Calculated properties

We ran r2SCAN+rVV10 on Ni(111) on Mo2N(001) (anti-anatase structure) (remark: this method failed its lab check) and found that its work of separation W_sep is 3.79 J/m2, its work of adhesion W_ad (at most 2γ_metal) is 3.79 J/m2 and its Young's contact angle is 58 deg. We ran r2SCAN+rVV10 on the cubic GaP(110)/cubic PbS(100) interface and found that its work of separation W_sep is 0.43 J/m2, its shortest distance across the interface is 2.33 angstrom and its interface dipole (ID) is 0.96 eV. We ran r2SCAN+rVV10 on the rutile IrO2(110)/tetragonal SnO2(100) interface (remark: this method failed a lab check: work of separation) and found that its work of separation W_sep is 0.90 J/m2. When the L12 VRh3(100)/chalcopyrite MgGeAs2(001) interface is calculated with r2SCAN+rVV10 (remark: this method failed a lab check: work of separation), the work of separation W_sep is 3.14 J/m2. We ran r2SCAN+rVV10 on the cubic LaPt2(100)/hexagonal Pt2Ge(10-10) interface and found that its work of separation W_sep is 3.36 J/m2, its shortest distance across the interface is 2.36 angstrom and its ΔΦ (LaPt2 relative to Pt2Ge) is -2.63 eV. We ran r2SCAN+rVV10 on the orthorhombic ScAlN2(010) [wurtzite (10-10)]/perovskite PrScO3(001) interface and found that its work of separation W_sep is 1.86 J/m2, its shortest distance across the interface is 2.15 angstrom and its interface dipole (ID) is 0.35 eV. When the Heusler Co2MnGe(100)/rhombohedral CuAlO2(01-12) interface is calculated with r2SCAN+rVV10 (remark: this method failed a lab check: work of separation), the work of separation W_sep is 1.70 J/m2. When the tetragonal ZrH2(101)/cubic Lu2O3(110) interface is calculated with r2SCAN+rVV10 (remark: this method failed a lab check: work of separation), the work of separation W_sep is 1.16 J/m2. We ran r2SCAN+rVV10 on the hexagonal MnBi(10-10)/tetragonal AlInAs2(100) [zincblende (110)] interface (remark: this method failed a lab check: work of separation) and found that its work of separation W_sep is 1.20 J/m2. We ran r2SCAN+rVV10 on R-3m PdCoO2(01-12) on Ibam SiSe2(010) (remark: this method failed a lab check: work of separation) and found that its work of separation W_sep is 0.56 J/m2. We ran r2SCAN+rVV10 on the antifluorite Rh2P(110)/orthorhombic Ag2SiO3(001) interface (remark: this method failed a lab check: work of separation) and found that its work of separation W_sep is 1.73 J/m2. We ran r2SCAN+rVV10 on MnP-structured NiSi(210) covered by Cu3Au(111) and found that its work of separation W_sep is 3.08 J/m2, its work of adhesion W_ad (at most 2γ_metal) is 3.08 J/m2, its Young's contact angle is 27 deg and its interfacial distance is 1.55 angstrom. We ran r2SCAN+rVV10 on P213 PdGa(100) on I41/amd Mo2N(001) and found that its work of separation W_sep is 2.46 J/m2, its shortest distance across the interface is 2.40 angstrom and its ΔΦ (PdGa relative to Mo2N) is 0.70 eV. When the cubic PrB6(111)/orthorhombic Hf3AlN(001) interface is calculated with r2SCAN+rVV10, the work of separation W_sep is 2.32 J/m2, the shortest distance across the interface is 1.63 angstrom and the ΔΦ (PrB6 relative to Hf3AlN) is 0.45 eV. We ran r2SCAN+rVV10 on the orthorhombic Sr2Ge(010)/cubic CdTe(111)B interface and found that its work of separation W_sep is 1.27 J/m2, its shortest distance across the interface is 2.67 angstrom and its interface dipole (ID) is -2.49 eV. When I4/mmm SrO2(001) on P42/mnm MgF2(100) is calculated with r2SCAN+rVV10, the work of separation W_sep is 0.25 J/m2, the shortest distance across the interface is 2.51 angstrom and the interface dipole (ID) is -0.06 eV. When TiAl(101) on Al-ended LiAlO2(101) (γ-LiAlO2 structure) is calculated with r2SCAN+rVV10 (remark: this method failed a lab check: a work of adhesion's change between two substrates), the work of separation W_sep is 2.01 J/m2, the work of adhesion W_ad (at most 2γ_metal) is 2.01 J/m2 and the Young's contact angle is 91 deg. We ran r2SCAN+rVV10 on the L12 VRh3(110)/spinel MgSc2S4(110) interface (remark: this method failed a lab check: work of separation) and found that its work of separation W_sep is 2.17 J/m2. When Pm-3m NdCd(111) on P-3m1 HfTe2(0001) is calculated with r2SCAN+rVV10, the work of separation W_sep is 1.31 J/m2, the shortest distance across the interface is 3.05 angstrom and the ΔΦ (NdCd relative to HfTe2) is -2.42 eV. We ran r2SCAN+rVV10 on the cubic ZrB12(110)/fcc Pd(110) interface and found that its work of separation W_sep is 3.98 J/m2, its shortest distance across the interface is 2.04 angstrom and its ΔΦ (ZrB12 relative to Pd) is -0.50 eV. When the cubic GaP(110)/tetragonal Ga2AsP(100) [zincblende (110)] interface, coincidence cell 3 is calculated with r2SCAN+rVV10, the ideal work of separation is 1.18 J/m2, the minimum film–substrate interatomic distance is 2.24 angstrom and the interfacial dipole step Δ_dip is 0.05 eV. We ran r2SCAN+rVV10 on rutile-structured SnO2(101) covered by RuAl(110) (remark: this method failed its lab check) and found that its work of separation W_sep is 2.83 J/m2, its work of adhesion W_ad (at most 2γ_metal) is 2.83 J/m2 and its Young's contact angle is 87 deg. We ran r2SCAN+rVV10 on the cubic CuI(110)/chalcopyrite CuAlTe2(110) interface and found that its ideal work of separation is 0.72 J/m2, its minimum film–substrate interatomic distance is 2.49 angstrom and its interfacial dipole step Δ_dip is -0.27 eV. When the chalcopyrite MgGeAs2(100)/hexagonal GaS(0001) interface is calculated with r2SCAN+rVV10, the work of separation W_sep is 0.20 J/m2, the shortest distance across the interface is 2.77 angstrom and the interface dipole (ID) is 0.26 eV.